DFT results

Compound & Symmetry & experiment & Method & Result \\
\hline
LaYO$_4$ & #8 & - & DD-RSH-CAM with spin-orbit coupling & theoretical electronic band gap 6.93 eV \\
Ba3Au4Sn4 & Immm & - & the Boltzmann equation for a metal (on r2SCAN's electron-phonon coupling, with PBEsol's spin-orbit correction) & electron MFP at 300 K (r²SCAN, incl. SOC correction if any) 3.4 nm; intrinsic (phonon-limited) resistivity ρ$_e$-ph at T = 300 K (r²SCAN plus SOC correction, if any) 83.93 μΩ·cm; 300 K resistivity of 8-nm-wide square nanowires from r2SCAN, corrected for spin-orbit interaction where applicable 65.9 μΩ·cm; τ$_{Drude}$ (300 K, r2SCAN, SOC-corrected where applicable) 5.7 fs; ρ$_{max}$/ρ$_{min}$ over crystal directions 5.25; electron-phonon resistivity at 300 K along the direction of highest conductivity 51.36 μΩ·cm \\
monoclinic Cr$_2$NaK$_3$O$_8$ & - & Cr2NaK3O8 (hexagonal, P-3m1): density = 2.767 g/cm³ & DFT (r2SCAN) & ρ 2.82 g/cm3; E$_{hull}$ (compound itself excluded from the hull) -11 meV atom⁻¹; atomization energy per atom 4.52 eV atom⁻¹ \\
SnMnCd$_2$O$_6$ & #146 & - & hybrid DFT (HSE06) & theoretical electronic band gap 3.51 eV \\
Al$_6$Pd$_5$ & #164 & - & DFT (r2SCAN) & ρ 6.98 g/cm3; E$_{hull}$ (compound itself excluded from the hull) 34 meV atom⁻¹; atomization energy per atom 4.66 eV atom⁻¹; total density of states (TDOS) at E$_F$ 0.29 per eV per atom \\
WSn$_3$O$_6$ & #15 & - & DFT (r2SCAN) & optical dielectric constant calculated with r2SCAN 5.32 \\
ordered CdTe$_{0.5}$S$_{0.5}$ & #156 & - & HSE06+D3 & formation energy per atom -0.56 eV atom⁻¹ \\
Pt$_4$Co & #139 & - & phonons alone in PBEsol, with the spins held in order, at 300 K & mean free path of conduction electrons at 300 K limited by lattice vibrations alone 8.1 nm; intrinsic (phonon-limited) resistivity ρ at 300 K 11.72 μΩ·cm \\